* (211) Co1 Fe1 Si2 surface [Fm-3m]: r²SCAN (remark: on (211), next to Co) barrier to splitting adsorbed H2 in r2SCAN 0.13 eV, transition-state energy for splitting H2 in r2SCAN -0.30 eV
* (0001) Ba7 O21 Ta6 surface [R-3m]: r²SCAN (remark: on the first side of (0001), next to Ba, O and Ta) barrier to splitting adsorbed H2 in r2SCAN 2.13 eV, barrier to splitting gaseous H2 in r2SCAN 2.02 eV, transition-state energy for splitting H2 in r2SCAN 2.02 eV
* (111) Al2 N1 Sc6 surface [Fm-3m]: r²SCAN (remark: on (111), next to Sc) barrier to splitting adsorbed H2 in r2SCAN 0.02 eV, transition-state energy for splitting H2 in r2SCAN -0.15 eV
* (110) Cu2 Ge1 Rh2 Zn2 surface [I4/mmm]: r²SCAN (remark: on (110), next to Rh) barrier to splitting adsorbed H2 in r2SCAN 0.01 eV, transition-state energy for splitting H2 in r2SCAN -0.46 eV
* (10-10) MAX-phase Zr2InN surface: r²SCAN (remark: on (10−10), next to Zr) barrier to splitting adsorbed H2 in r2SCAN 0.23 eV, transition-state energy for splitting H2 in r2SCAN 0.00 eV, energy of H2's fragments side by side in r2SCAN -1.33 eV
* (119) Au7 In3 Pd8 surface [Amm2]: r²SCAN (remark: on the first side of (119), next to Pd) barrier to splitting adsorbed H2 in r2SCAN 0.14 eV, transition-state energy for splitting H2 in r2SCAN -0.16 eV
* Sr5CaSi2O10 [P21], (100) surface: r²SCAN (remark: on (100), next to O and Sr) barrier to splitting adsorbed H2 in r2SCAN 0.15 eV, energy of H2's fragments side by side in r2SCAN -0.42 eV, transition-state energy for splitting H2 in r2SCAN -0.02 eV
* Ni4Ga3Sb [R3], (10-11) surface: r²SCAN (remark: on the NiGa side of (10−11), next to Ni) barrier to splitting adsorbed H2 in r2SCAN 0.27 eV, transition-state energy for splitting H2 in r2SCAN -0.25 eV, energy of H2's fragments side by side in r2SCAN -0.30 eV
* (010) Ba1 N2 Si1 surface [Cmce]: r²SCAN (remark: on (010), next to Ba and N) barrier to splitting adsorbed H2 in r2SCAN 0.05 eV, transition-state energy for splitting H2 in r2SCAN -0.07 eV, energy of H2's fragments side by side in r2SCAN -0.42 eV
* (0001) Pd3 Rh4 surface [R-3m]: r²SCAN (remark: on (0001), next to Pd) barrier to splitting adsorbed H2 in r2SCAN 0.14 eV, transition-state energy for splitting H2 in r2SCAN -0.05 eV, energy of H2's fragments side by side in r2SCAN -0.75 eV
* (100) As4 Sc3 Ti1 surface [Cmmm]: r²SCAN (remark: on the ScTiAs2 side of (100), next to As and Ti) barrier to splitting adsorbed H2 in r2SCAN 1.49 eV, barrier to splitting gaseous H2 in r2SCAN 1.31 eV, energy of H2's fragments side by side in r2SCAN 1.17 eV, transition-state energy for splitting H2 in r2SCAN 1.31 eV
* ScHf6TaGe16 [Cmm2], (011) surface: r²SCAN (remark: on the second side of (011), next to Ta) barrier to splitting adsorbed H2 in r2SCAN 0.13 eV